Computed values

* diamond cubic Si (Fd-3m), Pt on Si's site next to interstitial F, charge 0, spin 1/2, about Cs symmetry, nucleus: Si with 1 F at 1.85 Å, 1 Pt at 2.25 Å and 2 Si at 2.34 Å, 2.25 Å from the atom with the most spin: PBEsol on HSE06 geometries (remark: not a gapped ground state in this method; sensitive to the k-mesh; the isotropic part lacks core polarization) isotropic part of the ²⁹Si hyperfine tensor 6.64 MHz, ²⁹Si anisotropic hyperfine parameter b (with A∥ = a + 2b) -1.61 MHz